r²SCAN+rVV10//rev-vdW-DF2 run on SiH₂Cl₂ adsorbed on a silicon-terminated NiSi₂(111) slab precovered with 15.6 nickel atoms per nm², 1.15 nm² cell (remark: the same calculation in rev-vdW-DF2 missed its lab check on clean surfaces; an adsorbed state may be short-lived; it may split as it lands) finished: adsorbate binding energy (negative = attractive) = -2.21 eV